Simulation summary

Sr2TiSnO6 (P4/mcc) | SevenNet-l3i5 (machine-learned potential) | energy relative to the I4/m ordering: 7.436 meV/atom
Sr2ZrHfO6 (P4/mbm, No. 127) | PBEsol | energy relative to the I4/m ordering: 0.035 meV/atom